DFT results

DD-RSH-CAM run on alpha-tellurium dioxide (space group P4_12_12), Cu replacing Te (remark: this charge state isn't settled) finished: distance from the Cu atom to its nearest neighbour, O (charge +2) = 1.89 Å, displacement of the Cu atom from the lattice site (charge +2) = 0.75 Å, distance from the Cu atom to its nearest neighbour, O (charge -2) = 1.90 Å, displacement of the Cu atom from the lattice site (charge -2) = 0.41 Å, distance from the Cu atom to its nearest neighbour, O (charge -3) = 1.93 Å, displacement of the Cu atom from the lattice site (charge -3) = 0.62 Å
DD-RSH-CAM run on macedonite (lead titanium oxide), Cu replacing Ti (remark: this charge state isn't settled) finished: distance from the Cu atom to its nearest neighbour, O (charge +1) = 2.01 Å, displacement of the Cu atom from the lattice site (charge +1) = 0.22 Å, distance from the Cu atom to its nearest neighbour, O (charge -1) = 2.03 Å, displacement of the Cu atom from the lattice site (charge -1) = 0.11 Å, distance from the Cu atom to its nearest neighbour, O (charge -2) = 2.04 Å, displacement of the Cu atom from the lattice site (charge -2) = 0.01 Å
DD-RSH-CAM run on zincite (zinc(II) oxide), Cu replacing Zn finished: distance from the Cu atom to its nearest neighbour, O (charge +1) = 1.87 Å, displacement of the Cu atom from the lattice site (charge +1) = 0.11 Å, distance from the Cu atom to its nearest neighbour, O (charge 0) = 1.91 Å, displacement of the Cu atom from the lattice site (charge 0) = 0.05 Å
r2SCAN run on rock-salt magnesia, Cu interstitial finished: distance from the Cu atom to its nearest neighbour, O (charge +2) = 1.80 Å
r2SCAN run on ceria (CeO2) (space group Fm-3m), interstitial Cu finished: distance from the Cu atom to its nearest neighbour, O (charge +3) = 1.85 Å, distance from the Cu atom to its nearest neighbour, O (charge +2) = 2.06 Å
DD-RSH-CAM run on rhombohedral barium titanium oxide (space group R3m), Cu replacing Ti finished: distance from the Cu atom to its nearest neighbour, O (charge -1) = 1.96 Å, displacement of the Cu atom from the lattice site (charge -1) = 0.09 Å, distance from the Cu atom to its nearest neighbour, O (charge -2) = 2.06 Å, displacement of the Cu atom from the lattice site (charge -2) = 0.09 Å, distance from the Cu atom to its nearest neighbour, O (charge -3) = 2.17 Å, displacement of the Cu atom from the lattice site (charge -3) = 0.02 Å
HSE06 run on rhombohedral yttrium oxyfluoride, Cu replacing Y (remark: this charge state isn't settled) finished: distance from the Cu atom to its nearest neighbour, O (charge -2) = 1.95 Å, displacement of the Cu atom from the lattice site (charge -2) = 0.86 Å, distance from the Cu atom to its nearest neighbour, O (charge -4) = 1.93 Å, displacement of the Cu atom from the lattice site (charge -4) = 0.86 Å
DD-RSH-CAM run on wurtzite beryllia (space group P6_3mc), Cu replacing Be finished: distance from the Cu atom to its nearest neighbour, O (charge +2) = 1.80 Å, displacement of the Cu atom from the lattice site (charge +2) = 0.10 Å, distance from the Cu atom to its nearest neighbour, O (charge +1) = 1.80 Å, displacement of the Cu atom from the lattice site (charge +1) = 0.14 Å, distance from the Cu atom to its nearest neighbour, O (charge 0) = 1.85 Å, displacement of the Cu atom from the lattice site (charge 0) = 0.02 Å
DD-RSH-CAM run on bixbyite indium sesquioxide, Cu replacing In, on the 8a site with 6 O neighbours at a mean 2.18 Å (remark: this charge state isn't settled) finished: distance from the Cu atom to its nearest neighbour, O (charge +2) = 1.96 Å, displacement of the Cu atom from the lattice site (charge +2) = 0.00 Å, distance from the Cu atom to its nearest neighbour, O (charge +1) = 1.95 Å, displacement of the Cu atom from the lattice site (charge +1) = 0.11 Å, distance from the Cu atom to its nearest neighbour, O (charge 0) = 2.04 Å, displacement of the Cu atom from the lattice site (charge 0) = 0.00 Å
r2SCAN run on Pb2ZrTiO6 (PZT 50/50) (space group R3m), Cu replacing Pb, on the 3a site with 9 O neighbours at a mean 2.77 Å finished: distance from the Cu atom to its nearest neighbour, O (charge -3) = 2.03 Å, displacement of the Cu atom from the lattice site (charge -3) = 1.54 Å
DD-RSH-CAM run on alpha-stannous oxide (space group P4/nmm), Cu replacing Sn finished: distance from the Cu atom to its nearest neighbour, O (charge 0) = 1.94 Å, displacement of the Cu atom from the lattice site (charge 0) = 0.82 Å
r2SCAN run on ZrO2 (space group Pca21), Cu on Zr's site finished: distance from the Cu atom to its nearest neighbour, O (charge +4) = 1.80 Å, displacement of the Cu atom from the lattice site (charge +4) = 1.06 Å, distance from the Cu atom to its nearest neighbour, O (charge +3) = 1.80 Å, displacement of the Cu atom from the lattice site (charge +3) = 0.98 Å, distance from the Cu atom to its nearest neighbour, O (charge +1) = 1.93 Å, displacement of the Cu atom from the lattice site (charge +1) = 0.46 Å